Calculated properties

At the harmonic transition-state theory on optB88-vdW//rev-vdW-DF2 level, O₂* → 2 O* on Rh(111) with 1.3 nm⁻² of preadsorbed hexafluoroacetylacetonate (1.57 nm² cell, hfac: hexafluoroacetylacetonate) (remark: the same calculation in rev-vdW-DF2 missed its lab check on clean surfaces' barriers) shows a log10 of the forward rate constant in s⁻¹ at 200 °C of 11.6, a log10 of the forward rate constant in s⁻¹ at 300 °C of 11.9, a log10 of the forward rate constant in s⁻¹ at 400 °C of 12.0 and a log10 of the reverse reaction rate per site in s⁻¹ at unit coverages and 300 °C of -10.6.

At the r2SCAN+rVV10 level, a Co atom (in C12H10Co2O6; bonded to 6 C and Co) of reacted dicobalt hexacarbonyl tert-butylacetylene (rearranged) on hydroxylated monoclinic ZrO₂(1̄11) surface (4.5 bridging OH/nm²) (surface concentration Γ = 0.75 nm⁻²) (remark: other products may be lower) shows a smallest bonded Co–C distance of 1.76 Å, a longest Co–C bond length of 2.20 Å, a d(Co–Co) of 2.43 Å and a vertical offset Δz from the highest non-H atom of the pre-adsorption surface of 2.8 Å.